Compound  Space group  Functional  D(E) averaged from about 0.2 eV below to about 0.2 eV above E<sub>F</sub> [states/eV per atom]
tetragonal Ba<sub>3</sub>O<sub>2</sub>  I4<sub>1</sub>md  optB88-vdW  0.495